First-principles data

Q: What does RPBE ΔSCF on r2SCAN+rVV10 geometries give for a Cl atom (bonded to Hf, and to 3 Co of the surface; one of 2 alike) of intact adsorbed HfCp2Cl2 on clean Co(0001) (adsorption density 1.19 nm⁻²) (remark: its lab check passed, but had no case like this)?
A: The Cl 2p3/2 binding energy (referenced to the Fermi level, calibrated to one measured line) is 199.44 eV.

Q: What does HSE06 + one-dimensional multiphonon theory give for the Re_Cd defect in zinc-blende cadmium telluride (space group F-43m) (M_tot = 0 μ_B at q = +1, M_tot = 1 μ_B at q = 0, metastable state at q = 0) (remark: a lower electronic state was found; other routes probably dominate; such values missed their lab check badly, and real capture can be far faster)?
A: The electron capture cross section by direct multiphonon emission at 300 K for the defect in charge state +1 is 3.7e-16 cm², the electron capture cross section by direct multiphonon emission at 150 K for the defect in charge state +1 is 9.6e-16 cm², the electron capture cross section by direct multiphonon emission at 450 K for the defect in charge state +1 is 2.1e-16 cm², the Cn (300 K, direct multiphonon capture, defect charge q = +1 before capture) is 1.4e-08 cm³/s and the apparent activation energy for thermally activated electron capture, from σn(T) near 300 K, capture at charge +1 is -0.04 eV.

Task: estimate the r²SCAN result for a vacancy of O next to interstitial H in HfZrO4 (space group Pc) (on the O site with 1 Hf + 2 Zr neighbours at a mean 2.11 Å, net spin 1 μB at charge -2 and 0 μB at charge -3) (remark: one charge would lose its carrier to a band; from an extrapolated curve; such values missed their lab check).
Answer: energy released on relaxing charge state -3 from the equilibrium geometry of charge state -2 to its own 0.65 eV and Huang–Rhys factor in charge state -3, starting from the geometry of charge state -2 22

Q: What does r²SCAN give for Al:CdS in the wurtzite (P6₃mc) structure at [Al] = 2.8×10²⁰ cm⁻³, i.e. 1.39% of the Cd sites (neutral dopants in a periodic supercell, lattice constants fixed at the undoped r2SCAN+rVV10 values, without SOC) (remark: not checked against measurements)?
A: The Fermi velocity relative to that of the undoped band, corrected for supercell zone folding is 1, the unfolded-band spectral weight at kF is 99 %, the proportion of the band's wavefunction weight on Al sites at E = EF is 0.5 % and the pre-doping band weight on the replaced atom at EF is 0.7 %.

Q: What does r²SCAN give for hydrogen trapped by the silicon vacancy in tantalum disilicide (space group P6222) (2 Ta and 2 Si around the hydrogen atom)?
A: The q_Bader(H) is -0.40 e and the Bader atomic volume of hydrogen is 5.2 Å^3.

Task: estimate the r2SCAN+rVV10 result for Co at the coincidence interface of Mo(110) with two sheets of graphene (one solute atom per 1.12 nm², matched at 16:22 surface cells, rotated by 6.2°, graphene strained by -0.1% and -2.6%) (remark: the same calculation in r2SCAN missed its lab check; an idealized interface, with no sites tried inside the graphene).
Answer: Rice-Wang change in work of separation per solute atom, solute on the Mo fracture surface (negative if embrittling) 0.08 eV and ΔW_sep (solute on the Mo fracture surface) 0.01 J/m2

Task: estimate the HISS result for amorphous indium aluminum zinc oxide (In:Al:Zn = 3:1:2 in atomic ratio) with interstitial hydrogen (N = 154 atoms, sample 6, EF − E_CBM = 0, with respect to ½H2) (remark: a learned potential made the glass; the activation energy is too high, to judge by measurements on In-Ga-Zn oxides).
Answer: E_f + Em (lowest formation energy, long-range migration barrier), q = +1 0.55 eV

Q: What does r²SCAN give for boron phosphide (space group F-43m) (under [110] uniaxial tensile stress) (remark: past the first instability in r2SCAN)?
A: The true stress σ at a tensile strain of 22.5% is 43.4 GPa, the true stress σ at a tensile strain of 25% is 43.9 GPa, the true stress σ at a tensile strain of 27.5% is 44.1 GPa, the true stress σ at a tensile strain of 30% is 43.9 GPa and the true stress σ at a tensile strain of 32.5% is 43.2 GPa.

Task: estimate the ωB97M-V//r2SCAN+rVV10 result for the reaction Hf(NMe2)* + F* + HNMe2(g) → Hf(NMe2)2* + HF(g) at a top Hf atom (originally bonded to 6 F) on HfF4(-111) (1.78 nm² surface cell) (remark: not checked against measurements; a state may be metastable).
Answer: energy of reaction for ligand uptake 0.91 eV

Task: estimate the ωB97M-V//ωB97X-D3(BJ) result for the reactant complex of the gas-phase abstraction TaH3Cp2 + NH2 → TaH2Cp2 + NH3 (calculated as a doublet) (remark: not checked against measurements; strong spin-orbit coupling is left out).
Answer: enthalpy relative to the separated reactants at 298 K -15.4 kJ/mol

Q: What does r2SCAN ΔSCF on r2SCAN+rVV10 geometries give for an O atom (in C4FeO4; bonded to C; one of 4 alike) of reacted Fe(CO)5 (split into C4FeO4 (on Cu) and CO (on Cu)) on bare Cu(111) (coverage 1.14 per nm²) (remark: not checked against measurements; other products may be lower)?
A: The ΔEB(O 1s) + Φ(adsorbate-free surface), relative to the average over 5 O bonded to C in gaseous Fe(CO)5 is -3.61 eV, the initial-state part of the O 1s shift (relative to O bonded to C in gaseous Fe(CO)5, a mean over 5 such atoms, after adding the adsorbate-free surface's work function) is -0.67 eV and the final-state (screening) part of the O 1s shift (relative to O bonded to C in gaseous Fe(CO)5, a mean over 5 such atoms, after adding the adsorbate-free surface's work function) is -2.94 eV.

Q: What does r²SCAN give for cleavage through a sheet of Al on Mo sites in the (100) plane of Mo (space group Im-3m) (2.52 Al per nm² or 1 per 4 primitive cells of the plane, neutral cell, cut between atomic planes 1.58 Å apart) (remark: r2SCAN probably overstates the clean faces' magnetism)?
A: The energy per unit area to pull the two half-crystals rigidly apart by 0.25 Å is 0.439 J/m2, the energy per unit area to pull the two half-crystals rigidly apart by 0.45 Å is 1.140 J/m2, the energy per unit area to pull the two half-crystals rigidly apart by 0.65 Å is 1.943 J/m2, the energy per unit area to pull the two half-crystals rigidly apart by 0.9 Å is 2.932 J/m2, the energy per unit area to pull the two half-crystals rigidly apart by 1.4 Å is 4.510 J/m2 and the energy per unit area to pull the two half-crystals rigidly apart by 2.2 Å is 5.924 J/m2.

Task: estimate the HSE06 on r2SCAN geometries result for an O atom (bonded to 3 In and 1 Zn; 2.89 Å from the defect) at interstitial H (charge -1; as a hydroxyl; nearest metals Zn at 2.4 Å, In at 2.6 Å, In at 2.7 Å, Ga at 2.9 Å and Zn at 2.9 Å) in amorphous oxide with a metal composition of In:Ga:Zn = 1:1:2 (remark: such values missed their lab check; a learned potential made the glass; it may ionize in a larger cell; metals trap two of the electrons, and in HSE06 such forms are almost never as stable as charge +1; includes a lasting rearrangement of the glass).
Answer: C_Q (e²qQ/h) of ¹⁷O -2.21 MHz

Task: estimate the LAK on r2SCAN geometries result for an O atom (bonded to 1 In, 1 Ga and 1 Zn; 3.02 Å from the defect) at an O vacancy holding one H (charge -1; as H on metal; the missing O was bonded to 3 In and 1 Ga; nearest metals In at 2.0 Å, Ga at 2.1 Å, In at 2.2 Å, In at 2.2 Å and Zn at 3.3 Å) in amorphous oxide with a metal composition of In:Ga:Zn = 3:1:2 (remark: such values missed their lab check; a learned potential made the glass; it may ionize in a larger cell; metals trap two of the electrons, and in HSE06 such forms are almost never as stable as charge +1).
Answer: C_Q (e²qQ/h) of ¹⁷O 4.50 MHz

Task: estimate the r²SCAN result for Cu in place of Si at the Σ3 (112)[1-10] symmetric tilt boundary of CaF2-structure CoSi2 (energetically preferred site, 1.04 nm² of boundary area per solute atom).
Answer: shortest Cu-Si distance from the solute 2.36 Å, shortest Cu-Co distance from the solute 2.44 Å, net atomic charge of the Cu solute (Bader) 0.02 e and volume of the Voronoi polyhedron around the Cu solute 13.1 Å^3

Q: What does binary-encounter-Bethe (BEB) theory on G0W0 levels//ωB97X-D3(BJ) give for gaseous GeH2Me (name: dihydrido(methyl)germanium) (remark: not checked against measurements)?
A: The total electron-impact ionization cross section at 70 eV is 7.96 Å², the total electron-impact ionization cross section at 100 eV is 7.41 Å², the total electron-impact ionization cross section at 200 eV is 5.51 Å², the total electron-impact ionization cross section at 500 eV is 3.08 Å² and the total electron-impact ionization cross section at 1000 eV is 1.83 Å².